Calculated properties

formula; system; method; remark; result
(100) germanium with a 2×1 dimer reconstruction and every dimer atom singly F-terminated; etch step (*Ge)2(*GeF)GeF + H2O(g) → (*Ge)2(*GeF)Ge(OH) + HF(g) (H2O replacing F), simulation cell of 1.28 nm²; transition-state theory on HSE06-D3(BJ)//r2SCAN+rVV10; r2SCAN+rVV10 missed its lab check on barriers; "log10 reaction rate (s⁻¹ per free site, from gas, 1 Torr, 25 °C) -0.8; log10 reaction rate (s⁻¹ per free site, from gas, 1 Torr, 250 °C) 0.3; log10 reaction rate (s⁻¹ per free site, from gas, 1 Torr, 600 °C) 1.0; log10 of the rate constant in s⁻¹ for reaction from the adsorbed state at 25 °C -0.2; log10 of the rate constant in s⁻¹ for reaction from the adsorbed state at 250 °C 5.0; log10 of the rate constant in s⁻¹ for reaction from the adsorbed state at 600 °C 7.6"
α-quartz SiO2(0001) with 9.7 geminal silanols per nm²; reaction O-H* + AlMe3 → O-AlMe2* + CH4 (first ligand exchange), 1.44 nm² cell; transition-state theory on HSE06-D3(BJ)//r2SCAN+rVV10; r2SCAN+rVV10 missed its lab check on barriers; "base-10 logarithm of the per-site rate (s⁻¹, per free site) of barrier crossing from the gas at 1 Torr and 100 °C 4.5; base-10 logarithm of the per-site rate (s⁻¹, per free site) of barrier crossing from the gas at 1 Torr and 200 °C 3.3; base-10 logarithm of the per-site rate (s⁻¹, per free site) of barrier crossing from the gas at 1 Torr and 300 °C 2.6; base-10 logarithm of the per-site rate (s⁻¹, per free site) of barrier crossing from the gas at 1 Torr and 400 °C 2.1; log10 of the rate constant in s⁻¹ from the adsorbed state at 100 °C 5.3; log10 of the rate constant in s⁻¹ from the adsorbed state at 200 °C 6.8"